DFT results

Q: What does HSE06 give for a Si-on-Ga substitution (SiGa) in wolframite-type gallium tantalate (P2/c, monoclinic) (remark: further charges may be stable)?
A: The transition level (1+/1-) above Ev is 4.73 eV and the transition level (1+/1-) below Ec is 0.45 eV.

Task: estimate the r²SCAN with HSE06 band edges result for a Si-on-Ga substitution (SiGa) in Cu2GaBS4 (I-4, tetragonal).
Answer: transition level (1+/1-) above Ev 2.13 eV, transition level (1+/1-) below Ec 0.95 eV, transition level (1-/3-) above Ev 2.89 eV and transition level (1-/3-) below Ec 0.19 eV